r2SCAN+rVV10 predicts that AlAgNiTi$_{3}$ (space group I4/mmm) (remark: doubtful: the cells may be in different spin or electronic states, so their differences needn't come from the stated change) has an energy of mixing from Ti3Ni2Al and Ti3Ag2Al in the P4/mmm structure of 74.55 meV/atom.